Calculated properties

Within PBE, a neutral Sn vacancy (V_Sn) in rhombohedral ordered Si0.5Ge0.25Sn0.25 (R3m, no. 160) (52-atom supercell, referenced to the pure elements) is found to have an energy of formation of 1.29 eV.
A neutral Cu vacancy (V_Cu) in hexagonal Na2CuTiS4 (P-6m2, no. 187) (32-atom supercell, referenced to the pure elements) was studied in vdW-DF-cx (remark: doubtful: it includes the strain energy of another functional's geometry), where its energy of formation equals 0.63 eV.
A neutral Mo vacancy (V_Mo) (site 1 of 2) in hexagonal TaMo3S8 (P-6m2, no. 187) (36-atom supercell, referenced to the pure elements) was studied in PET-OMat-S (machine-learned potential) (remark: doubtful: it includes the strain energy of another functional's geometry), where its energy of formation equals 6.07 eV.
Within PBE, a neutral Ca-on-Ni antisite defect (Ca_Ni) in C15 CaNi2 (Fd-3m, no. 227) (supercell of 24 atoms, under calcium-rich conditions) (remark: doubtful: it includes the strain energy of another functional's geometry) is found to have an energy of formation of 2.85 eV.